## Si solute atom at the [001] symmetric tilt Σ5 (210) grain boundary in face-centred cubic Rh, areal solute density 1/0.81 nm⁻²
RPBE results
remark: the same calculation in r2SCAN missed its lab check
segregation energy from a substitutional site in bulk Rh (negative if bound) (most stable site): -0.88 eV